Calculated properties

With r2SCAN, we obtain for monoclinic europium orthotantalate (EuTaO4) (space group C2/c) an elastic constant C<sub>11</sub> of 264 GPa, an elastic constant C<sub>12</sub> of 76.2 GPa, an elastic constant C<sub>13</sub> of 130 GPa, an elastic constant C<sub>22</sub> of 219 GPa, an elastic constant C<sub>23</sub> of 96.4 GPa and an elastic constant C<sub>33</sub> of 271 GPa.
Calculations on CrSe<sub>4</sub>Ta (space group P2/m) with r2SCAN+rVV10 yield an elastic constant C<sub>44</sub> of 7.6 GPa, an elastic constant C<sub>55</sub> of 5.9 GPa, an elastic constant C<sub>66</sub> of 42.7 GPa, an elastic constant C<sub>15</sub> of 1.2 GPa, an elastic constant C<sub>25</sub> of -0.1 GPa and an elastic constant C<sub>35</sub> of 0.2 GPa.